First-principles data

r²SCAN predicts that rock-salt ZrN (Fm-3m) has a formation enthalpy of -1.9 eV atom⁻¹. Experiment gives ZrN (Fm-3m) a formation enthalpy of -365.3 kJ/mol (fcc metal lattice, 298 K).
r2SCAN+rVV10 predicts that ordered K$_{0.5}$Na$_{0.5}$YTe$_{2}$ (R-3m) has a net magnetization of 0.0 μB per atom.
r²SCAN gives CaMg$_{2}$P$_{2}$ (P-3m1) a theoretical lowest direct bandgap of 2.81 eV.
r2SCAN+rVV10 gives O$_{4}$Pb$_{2}$Pu (P4/nmm) a shear modulus μ of 34 GPa and a modulus of elasticity in tension of 83 GPa.